First-principles data

Q: What does r2SCAN+rVV10 give for an In₂Te₃ monolayer in the α-In₂Se₃ structural family (fixed-lattice uniform reversal, at the transition state) (remark: not checked against measurements)?
A: The shortest indium–tellurium distance for 6-coordinate indium is 2.84 angstrom and the max d(In-Te) for CN(In) = 6 is 3.67 angstrom.